When a cubic ScZrRuFe(110) slab in F-43m, cubic (6.7 Å thick film) is calculated with HSE06 (remark: doubtful: it includes the strain energy of another functional's geometry), the surface energy σ is 1.5 J/m2.

When the (110) surface of LiBi in P4/mmm (16.5 Å film) is calculated with optB86b-vdW (remark: doubtful: it includes the strain energy of another functional's geometry), the surface energy σ is 0.5 J/m2.

We ran HSE12s on the (110) surface of Ti2MoPd in Fm-3m (6.6 Å film) (remark: doubtful: it includes the strain energy of another functional's geometry) and found that its surface energy σ is 2.5 J/m2.

When the (010) surface of Ta3Mo in P21/m (9.2 Å film) is calculated with PBEsol, the surface energy σ is 2.7 J/m2.

When a tetragonal VWSn(110) slab in I4/mmm, tetragonal (8.9 Å thick film) is calculated with PBEsol, the surface energy σ is 2.0 J/m2.

When a monoclinic Pt2Pd2Ni5(100) slab in C2/m, monoclinic (20.8 Å thick film) is calculated with N12 (remark: doubtful: it includes the strain energy of another functional's geometry), the surface energy σ is 2.1 J/m2.

When a cubic HfNbMn2(110) slab in Fm-3m, cubic (6.5 Å thick film) is calculated with mBEEF (remark: doubtful: it includes the strain energy of another functional's geometry), the surface energy σ is 2.3 J/m2.

When an orthorhombic MgPd6Ag5(010) slab in Cmmm, orthorhombic (18.0 Å thick film) is calculated with MS0 (remark: doubtful: it includes the strain energy of another functional's geometry), the surface energy σ is 1.3 J/m2.

When a cubic MgPtAs(110) slab in F-43m, cubic (12.8 Å thick film) is calculated with vdW-DF3-opt2 (remark: doubtful: it includes the strain energy of another functional's geometry), the surface energy σ is 1.0 J/m2.

We ran HISS on the (100) surface of YFePdSi2 in I-4m2 (11.8 Å film) (remark: doubtful: it includes the strain energy of another functional's geometry) and found that its surface energy σ is 0.7 J/m2.

We ran vdW-DF-cx on an orthorhombic La5CoAu2(100) slab in Pbam, orthorhombic (9.0 Å thick film) (remark: doubtful: it includes the strain energy of another functional's geometry) and found that its surface energy σ is 1.1 J/m2.

When an orthorhombic Ca2PtP(010) slab in Amm2, orthorhombic (8.6 Å thick film) is calculated with r2SCAN, the surface energy σ is 0.8 J/m2.